Calculated properties

Formula & Space group & Case & Method & Result \\
\hline
C2HI5 & Pnma & at 1.5 GPa & HSE06+D3(BJ) & conduction-band effective mass 0.59 m0 \\
CdCr$_{2}$Te$_{4}$ & Fd$\bar{3}$m & - & BLYP & computed energy band gap 0.00 eV \\